DFT results

scalar-relativistic Hartree-Fock run on an isolated pair of neutral Si and Te atoms, lowest electronic state found, relative to the separate atoms (remark: not checked against measurements) finished: interatomic potential at 1.2 Å = 58.48 eV, interatomic potential at 1.3 Å = 39.88 eV, interatomic potential at 1.4 Å = 26.57 eV, interatomic potential at 1.5 Å = 16.96 eV, interatomic potential at 1.6 Å = 10.10 eV, interatomic potential at 1.8 Å = 2.063 eV
scalar-relativistic r²SCAN run on lutetium–platinum neutral-atom pair in isolation, most stable electronic state found, E = 0 for the dissociated atoms (remark: not checked against measurements; lacks spin-orbit coupling, which matters here) finished: interatomic potential at 1.1 Å = 166.1 eV, interatomic potential at 1.2 Å = 100.8 eV, interatomic potential at 1.3 Å = 60.80 eV, interatomic potential at 1.4 Å = 35.70 eV, interatomic potential at 1.5 Å = 19.88 eV, interatomic potential at 1.6 Å = 9.884 eV
scalar-relativistic LDA run on an isolated pair of neutral Sc and Tc atoms, lowest electronic state found, relative to the separate atoms (remark: not checked against measurements) finished: interatomic potential at 0.25 Å = 9397.0 eV, interatomic potential at 0.3 Å = 6250.5 eV, interatomic potential at 0.35 Å = 4229.8 eV, interatomic potential at 0.4 Å = 2931.8 eV, interatomic potential at 0.45 Å = 2103.7 eV, interatomic potential at 0.5 Å = 1546.3 eV
scalar-relativistic MP2 run on krypton–thallium neutral-atom pair in isolation, most stable electronic state found, E = 0 for the dissociated atoms (remark: not checked against measurements; lacks spin-orbit coupling, which matters here) finished: interatomic potential at 1.1 Å = 169.9 eV, interatomic potential at 1.2 Å = 112.9 eV, interatomic potential at 1.3 Å = 76.52 eV, interatomic potential at 1.4 Å = 52.65 eV, interatomic potential at 1.5 Å = 36.62 eV, interatomic potential at 1.6 Å = 25.69 eV
scalar-relativistic Hartree-Fock run on zinc–gallium neutral-atom pair in isolation, most stable electronic state found, E = 0 for the dissociated atoms (remark: not checked against measurements) finished: interatomic potential at 2 Å = 2.047 eV, interatomic potential at 2.2 Å = 1.002 eV, interatomic potential at 2.4 Å = 0.510 eV
scalar-relativistic Hartree-Fock run on xenon–hafnium neutral-atom pair in isolation, most stable electronic state found, E = 0 for the dissociated atoms (remark: not checked against measurements; lacks spin-orbit coupling, which matters here) finished: interatomic potential at 3.25 Å = 0.535 eV, interatomic potential at 3.5 Å = 0.348 eV
scalar-relativistic MP2 run on calcium–bismuth neutral-atom pair in isolation, most stable electronic state found, E = 0 for the dissociated atoms (remark: not checked against measurements) finished: interatomic potential at 0.9 Å = 306.1 eV, interatomic potential at 1 Å = 204.1 eV
scalar-relativistic MP2 run on arsenic–lanthanum neutral-atom pair in isolation, most stable electronic state found, E = 0 for the dissociated atoms (remark: not checked against measurements) finished: interatomic potential at 0.9 Å = 333.0 eV, interatomic potential at 1 Å = 217.0 eV, interatomic potential at 1.1 Å = 145.6 eV, interatomic potential at 1.2 Å = 98.58 eV, interatomic potential at 1.3 Å = 66.66 eV, interatomic potential at 1.4 Å = 44.46 eV